Simulation summary

With DFT-PBE, we obtain for the point defect $\mathrm{Sb_{Te}}$ (next to 3 Mo) in MoWSe$_3$Te in P3m1 (1 in every 6 substituted) (remark: doubtful: it includes the strain energy of another functional's geometry) a ΔE$_{sub}$ of 1.07 eV.
With DFT (LDA), we obtain for the point defect $\mathrm{Vac_{Al}}^{0}$ in Mg$_2$AlIn intermetallic in P2/m (32-atom cell, chemical potentials of the pure elements) (remark: doubtful: it includes the strain energy of another functional's geometry) a formation energy E$_f$ of 0.59 eV.
Calculations on an isolated sheet of indium(III) telluride (In$_2$Te$_3$) in R-3m (1L nanosheet) with PBE+D4 yield a calculated energy gap of 0.00 eV. As measured, bulk In2Te3 (α, F-43m) has a band gap of 1.1 eV (298 K).
With DFT-PBE, we obtain for the (001) surface of bcc Fe in Im-3m (4.2 Å film) an average DOS within approximately ±0.2 eV of the Fermi level of 1.166 states/eV per atom, a near-E$_F$ spin polarization of -69.21 % and a largest local magnetic moment (spin contribution) of 3.043 μB.